Simulation summary

MgCd3S2Se2 [R3m] by r2SCAN+D3(BJ)-ATM (remark: doubtful: it includes the strain energy of another functional's geometry) -> E_f -0.98 eV/atom
ordered Mg₀.₂₅Cd₀.₅Zn₀.₂₅Te [Cm] by SCAN (remark: doubtful: it includes the strain energy of another functional's geometry) -> E_f -0.59 eV/atom
Cu₂MgSiSe₂Te₂ [Fmm2] by PBEsol -> E_f -0.36 eV/atom
Ba₂SrMg₂As₄ [C2/m] by rev-vdW-DF2 -> E_f -1.02 eV/atom
ordered Mg₀.₅Zn₀.₅Te [P4̄m2] by HSE06 -> E_f -0.82 eV/atom
BaBeSiO4 [Cm] by MACE-MPA-0 (machine-learned potential) -> E_f -3.08 eV/atom
Fr2Li3Cl5 [C2/m] by PBEsol -> E_f -1.90 eV/atom
Hf₂ZrN₄ [C2/m] by r2SCAN -> E_f -1.85 eV/atom